When NbHfCN in R3m, #160 is calculated with DFT (PBE), the DOS within ~0.4 eV of E_F is 0.324 states/eV per atom.
When P incorporated on the C sublattice (site 1 of 4) in GeSi4C4Sn in P3m1, #156 (1 in every 12 substituted) is calculated with DFT (PBE), the substitution energy is 0.72 eV.
We ran DFT (PBE) on CdAuSb in F-43m, #216 and found that its lattice constant a is 6.675 angstrom, its ρ is 9.630 g/cm3, its mean nearest-neighbour distance is 2.890 angstrom and its shortest nearest-neighbor distance is 2.890 angstrom.
When Sb incorporated on the Ge sublattice in GeSiO4 in P-421m, #113 (1 in every 4 substituted) is calculated with DFT (PBEsol), the lattice constant a is 4.376 angstrom, the c-axis lattice parameter is 5.714 angstrom, the mean distance between the dopant and its 6 nearest neighbours is 2.047 angstrom and the relative change in mean atomic volume is 5.826 %.
We ran DFT (PBE) on SnIn3Cu2Au2 in P3m1, #156 and found that its DOS within ~0.4 eV of E_F is 0.390 states/eV per atom.
We ran WC on a neutral Ni vacancy (site 2 of 3) in Ni3Pt5Ge2Si6 in Pm, #6 (32 atoms per supercell, pure elements as reference) (remark: doubtful: it includes the strain energy of another functional's geometry) and found that its formation energy is 1.62 eV.
When the (001) surface plane of karrooite (Ti2MgO5) in Cmcm, #63 (film thickness 5.0 Å) is calculated with DFT (PBEsol), the E_vac − E_CBM is 3.23 eV.
We ran optB88-vdW on a neutral Si vacancy (site 11 of 11) in GeSi11 in Cm, #8 (supercell of 36 atoms, under germanium-rich conditions) (remark: doubtful: it includes the strain energy of another functional's geometry) and found that its formation energy is 3.09 eV.
When WMo3Ge4Si4 in P4mm is calculated with WC, the DOS within ~0.4 eV of E_F is 0.185 states/eV per atom.
We ran DFT (r2SCAN) on a two-dimensional structure of PbSnO2 in P4/nmm, #129 (3L) (remark: doubtful) and found that its E_vac − E_CBM is 2.25 eV.
We ran SevenNet-l3i5 (machine-learned potential) on a neutral O interstitial in Zn4SSeTe2 in Cm, #8 (32 atoms per supercell, pure elements as reference) and found that its formation energy is -0.19 eV.
When TiZrLi4O6 in C2, #5 is calculated with DFT-LDA (remark: doubtful: it includes the strain energy of another functional's geometry), the formation energy is -2.99 eV per atom.